crystal; space group; case; observed; theory; remark; calculated energy gap [eV]
NaHgSe(010); C2/m, monoclinic; film thickness 10.7 Å; -; HSE; -; 2.55
MgYPd4Sn2(11-20); R-3m, rhombohedral; film thickness 4.6 Å; -; HSE; -; 0.00
Sr2IrN2(001); I4/mmm, tetragonal; film thickness 6.2 Å; -; HSE; -; 0.00
LaVOSe2(010); C2/m, monoclinic; film thickness 3.9 Å; -; HSE; doubtful; 1.54
RbNa2TaSe4; I-42m; -; -; HSE; -; 2.91
TaNiGe(001); Pnma, orthorhombic; film thickness 14.2 Å; -; r2SCAN+rVV10; -; 0.00
CoPt5; P-62m, hexagonal; -; -; HSE; -; 0.00
AsSeCl; P63mc; sheet, 1 layer; -; rVV10; -; 1.47
Ag5Se(10-10); P-62m, hexagonal; film thickness 4.4 Å; -; HISS; -; 0.00
CdZn2SSe2(100); I-4m2, tetragonal; film thickness 8.0 Å; -; HSE; -; 2.55
scheelite YLF(001); -; film thickness 5.3 Å; bulk LiYF4 (I41/a): band gap 10.48 eV; HISS; -; 9.93
PbSn2HgSe4; P2/m, monoclinic; -; -; HSE; -; 0.00
BaZn2InSn(100); P4/nmm, tetragonal; film thickness 4.6 Å; -; HISS; -; 0.00
Al2SnI6; R3, rhombohedral; -; -; evGW0@r2SCAN; -; 3.70
Ca3N2 (calcium nitride); P-3m1, trigonal; (11-20)-oriented surface, film thickness 9.6 Å; bulk Ca3N2 (α, anti-bixbyite, Ia-3): band gap 1.55 eV; GGA-PBEsol; -; 0.70
Ag2PO4(001); Fddd, orthorhombic; film thickness 5.9 Å; -; r²SCAN; -; 0.00